DFT results

According to r2SCAN, SrPtZn2Sn (Imm2, orthorhombic) has a reflectance (λ = 450 nm) of 58 %, a reflectance (λ = 550 nm) of 68 %, a reflectance (λ = 633 nm) of 70 % and a reflectance (λ = 650 nm) of 69 %. According to r2SCAN, Y2ZnGa2 (P4/mbm, tetragonal) has a reflectance (λ = 450 nm) of 49 %, a reflectance (λ = 550 nm) of 45 %, a reflectance (λ = 633 nm) of 52 % and a reflectance (λ = 650 nm) of 53 %. According to r2SCAN, Ba2CaMg3 (P4/mmm, tetragonal) has a reflectance (λ = 450 nm) of 58 %, a reflectance (λ = 550 nm) of 56 %, a reflectance (λ = 633 nm) of 52 % and a reflectance (λ = 650 nm) of 52 %. At the r2SCAN level, Mg5Pd2Sn2 (Cmce, orthorhombic) shows a reflectance (λ = 450 nm) of 69 %, a reflectance (λ = 550 nm) of 69 %, a reflectance (λ = 633 nm) of 74 % and a reflectance (λ = 650 nm) of 75 %. At the r2SCAN level, NiPtSi2 (P4mm, tetragonal) shows a reflectance (λ = 450 nm) of 51 %, a reflectance (λ = 550 nm) of 53 %, a reflectance (λ = 633 nm) of 49 % and a reflectance (λ = 650 nm) of 48 %. According to r2SCAN, Sc2MnSi2 (P4/mbm, tetragonal) has a reflectance (λ = 450 nm) of 44 %, a reflectance (λ = 550 nm) of 45 %, a reflectance (λ = 633 nm) of 43 % and a reflectance (λ = 650 nm) of 43 %. According to r2SCAN, MnNi4In (F-43m) has a reflectance (λ = 450 nm) of 57 %, a reflectance (λ = 550 nm) of 58 %, a reflectance (λ = 633 nm) of 61 % and a reflectance (λ = 650 nm) of 61 %. According to r²SCAN+U, Ba2V2O5 (P4/mmm, tetragonal) has a reflectance (λ = 450 nm) of 21 %, a reflectance (λ = 550 nm) of 16 %, a reflectance (λ = 633 nm) of 13 % and a reflectance (λ = 650 nm) of 12 %. At the r²SCAN+rVV10 level, Sb (Pmma, orthorhombic) shows a reflectance (λ = 450 nm) of 86 %, a reflectance (λ = 550 nm) of 85 %, a reflectance (λ = 633 nm) of 85 % and a reflectance (λ = 650 nm) of 85 %. According to r2SCAN, Ca6In5Ga (Cmmm) has a reflectance (λ = 450 nm) of 57 %, a reflectance (λ = 550 nm) of 58 %, a reflectance (λ = 633 nm) of 70 % and a reflectance (λ = 650 nm) of 70 %. At the r2SCAN level, Zr6Co23 (Fm-3m, cubic) shows a reflectance (λ = 450 nm) of 59 %, a reflectance (λ = 550 nm) of 59 %, a reflectance (λ = 633 nm) of 60 % and a reflectance (λ = 650 nm) of 61 %. At the r2SCAN level, Mg3Pd12Sb (P4/mmm, tetragonal) shows a reflectance (λ = 450 nm) of 61 %, a reflectance (λ = 550 nm) of 60 %, a reflectance (λ = 633 nm) of 60 % and a reflectance (λ = 650 nm) of 60 %.